Calculations on Cu on Zn's site in wurtzite ZnO (P63mc) (charge +1, spin 1, about C1 symmetry, nucleus: Zn with 4 O at 1.95 to 2.04 Å, 3.21 Å from the atom with the most spin) with r2SCAN on HSE06 geometries (remark: the isotropic part lacks core polarization) yield an isotropic part of the zinc-67 hyperfine coupling of -3.96 MHz and a b(⁶⁷Zn) (hyperfine convention A∥ = a + 2b) of 0.65 MHz.
Calculations on V_Zn–N_O in indium gallium zinc oxide (InGaZnO₄) (P2/m) (Ga and Zn ordered in rows, charge -2, spin 1/2, on the O site with 2 Ga and 2 Zn at a mean 2.03 Å, about Cs symmetry, nucleus: Zn with 1 N at 1.95 Å and 4 O at 2.00 to 2.15 Å, 1.95 Å from the atom with the most spin) with r2SCAN on HSE06 geometries (remark: the isotropic part lacks core polarization) yield an isotropic part of the zinc-67 hyperfine coupling of -32.9 MHz and a b(⁶⁷Zn) (hyperfine convention A∥ = a + 2b) of -1.51 MHz.